Compound; Symmetry; Functional; Remark; Calculated E_g^dir [eV]
Pb₃SSe₂; P3̄m1, #164; LDA; doubtful: the gap is so narrow that the bands may be crossed or inverted; 0.152